Simulation summary

an O vacancy near the interface of SiO2 on 4H-SiC(1-100), 1.3 Å into the amorphous SiO2 from interface 1, at a site bonded to 2 Si by HISS (remark: one site in one model; one charge is only metastable; not converged with the cell's size; the same calculation in HSE06 missed its lab check) -> transition level above valence band of 4H-SiC (+1/0) -0.86 eV